First-principles data

[DFT (r2SCAN)] orthorhombic Sc2RhIrIn4 [Amm2]: reflectivity (450 nm) = 55 %, reflectivity (550 nm) = 53 %, reflectivity (633 nm) = 54 %, reflectivity (650 nm) = 54 %
[DFT (r2SCAN)] tetragonal Zr2SiAsS2 [P-4m2]: reflectivity (450 nm) = 42 %, reflectivity (550 nm) = 43 %, reflectivity (633 nm) = 40 %, reflectivity (650 nm) = 39 %
[DFT (r2SCAN)] monoclinic YMgRhSi2 [C2/m]: reflectivity (450 nm) = 47 %, reflectivity (550 nm) = 48 %, reflectivity (633 nm) = 48 %, reflectivity (650 nm) = 48 %
[DFT (r2SCAN)] orthorhombic HfZrRh2 [Amm2]: reflectivity (450 nm) = 50 %, reflectivity (550 nm) = 51 %, reflectivity (633 nm) = 56 %, reflectivity (650 nm) = 56 %
[DFT (r2SCAN)] cubic CoPtZnAl [F-43m]: reflectivity (450 nm) = 53 %, reflectivity (550 nm) = 66 %, reflectivity (633 nm) = 68 %, reflectivity (650 nm) = 68 %
[DFT (r2SCAN)] Ca2Ni3Ge [P63/mmc]: reflectivity (450 nm) = 50 %, reflectivity (550 nm) = 50 %, reflectivity (633 nm) = 59 %, reflectivity (650 nm) = 61 %
[r²SCAN+rVV10] monoclinic Na2Ag2HfTe4 [C2/m]: reflectivity (450 nm) = 30 %, reflectivity (550 nm) = 38 %, reflectivity (633 nm) = 38 %, reflectivity (650 nm) = 38 %
[DFT (r2SCAN)] tetragonal Sr2Pt4As3 [I-4m2]: reflectivity (450 nm) = 40 %, reflectivity (550 nm) = 42 %, reflectivity (633 nm) = 49 %, reflectivity (650 nm) = 49 %
[DFT (r2SCAN)] Ca2CuAu4Si3 [P-4m2]: reflectivity (450 nm) = 54 %, reflectivity (550 nm) = 50 %, reflectivity (633 nm) = 55 %, reflectivity (650 nm) = 56 %
[DFT (r2SCAN)] orthorhombic CaMg4Ag2 [Cmmm]: reflectivity (450 nm) = 75 %, reflectivity (550 nm) = 81 %, reflectivity (633 nm) = 82 %, reflectivity (650 nm) = 83 %
[DFT (r2SCAN)] orthorhombic Mg5PdAg2 [Pbam]: reflectivity (450 nm) = 73 %, reflectivity (550 nm) = 79 %, reflectivity (633 nm) = 82 %, reflectivity (650 nm) = 82 %
[DFT (r2SCAN)] Fe5Si [P-3m1]: reflectivity (450 nm) = 47 %, reflectivity (550 nm) = 51 %, reflectivity (633 nm) = 61 %, reflectivity (650 nm) = 62 %
[DFT (r2SCAN)] tetragonal Zr2Ni2Rh [P4/mbm]: reflectivity (450 nm) = 52 %, reflectivity (550 nm) = 51 %, reflectivity (633 nm) = 56 %, reflectivity (650 nm) = 57 %
[DFT (r2SCAN)] tetragonal YIrSi3 [I4mm]: reflectivity (450 nm) = 55 %, reflectivity (550 nm) = 53 %, reflectivity (633 nm) = 56 %, reflectivity (650 nm) = 56 %
[DFT (r2SCAN)] hexagonal Pt2NbGa [P6_3/mmc]: reflectivity (450 nm) = 51 %, reflectivity (550 nm) = 54 %, reflectivity (633 nm) = 53 %, reflectivity (650 nm) = 52 %
[DFT (r2SCAN)] PtAg4Au [C2/m]: reflectivity (450 nm) = 53 %, reflectivity (550 nm) = 58 %, reflectivity (633 nm) = 64 %, reflectivity (650 nm) = 66 %
[DFT (r2SCAN)] HfZr3Fe4 [P4/mmm]: reflectivity (450 nm) = 50 %, reflectivity (550 nm) = 54 %, reflectivity (633 nm) = 54 %, reflectivity (650 nm) = 55 %
[DFT (r2SCAN)] Cu2Ag5Zn4 [C2/m]: reflectivity (450 nm) = 65 %, reflectivity (550 nm) = 79 %, reflectivity (633 nm) = 83 %, reflectivity (650 nm) = 84 %
[DFT (r2SCAN)] tetragonal Pd2AgZn3 [P4/mmm]: reflectivity (450 nm) = 47 %, reflectivity (550 nm) = 66 %, reflectivity (633 nm) = 79 %, reflectivity (650 nm) = 81 %
[DFT (r2SCAN)] tetragonal ZrFeP [P4/nmm]: reflectivity (450 nm) = 50 %, reflectivity (550 nm) = 50 %, reflectivity (633 nm) = 56 %, reflectivity (650 nm) = 57 %
[r²SCAN+U+rVV10] trigonal Rb2LiNiCl6 [P-3m1]: reflectivity (450 nm) = 15 %, reflectivity (550 nm) = 7 %, reflectivity (633 nm) = 5 %, reflectivity (650 nm) = 5 %
[DFT (r2SCAN)] orthorhombic LuIrSi [Pnma]: reflectivity (450 nm) = 44 %, reflectivity (550 nm) = 41 %, reflectivity (633 nm) = 42 %, reflectivity (650 nm) = 43 %
[DFT (r2SCAN)] ZrRuSi [Pnma]: reflectivity (450 nm) = 48 %, reflectivity (550 nm) = 50 %, reflectivity (633 nm) = 51 %, reflectivity (650 nm) = 51 %
[r²SCAN+rVV10] monoclinic CoNbTe2 [P2_1/c]: reflectivity (450 nm) = 43 %, reflectivity (550 nm) = 43 %, reflectivity (633 nm) = 42 %, reflectivity (650 nm) = 42 %